Si(110) surface with all other surface sites capped by H, reaction GeH3Cl(g) → GeH3* + Cl* (dissociative adsorption) at two bonded surface atoms (bare Si and bare Si), in-plane supercell area 1.25 nm²
functional: transition-state theory on rev-vdW-DF2//r2SCAN+rVV10
remark: r2SCAN+rVV10 missed its lab check on barriers
log10[k(800 °C)/s⁻¹], starting from the adsorbed state: 11.9
log10[k(1000 °C)/s⁻¹], starting from the adsorbed state: 11.9

clean Si(001) 2×1, reaction SbH3(g) → SbH2* + H* (dissociative adsorption) at the two atoms of one dimer (bare Ge and bare Ge), in-plane supercell area 2.36 nm²
functional: transition-state theory on HSE06-D3(BJ)//r2SCAN+rVV10
remark: r2SCAN+rVV10 missed its lab check on barriers; a barrierless path may exist
log10[k(1000 °C)/s⁻¹], starting from the adsorbed state: 9.8

OH-terminated α-cristobalite SiO2(101) with 4.9 OH nm⁻² as single silanols, reaction O-H* + AlHMe2 → O-AlMe2* + H2 (first ligand exchange), A_cell = 1.63 nm²
functional: transition-state theory on HSE06-D3(BJ)//r2SCAN+rVV10
remark: r2SCAN+rVV10 missed its lab check on barriers
base-10 log of the elementary-step rate constant, in s⁻¹, from the adsorbed initial state at 100 °C: 4.5
base-10 log of the elementary-step rate constant, in s⁻¹, from the adsorbed initial state at 200 °C: 6.3
base-10 log of the elementary-step rate constant, in s⁻¹, from the adsorbed initial state at 300 °C: 7.4
base-10 log of the elementary-step rate constant, in s⁻¹, from the adsorbed initial state at 400 °C: 8.2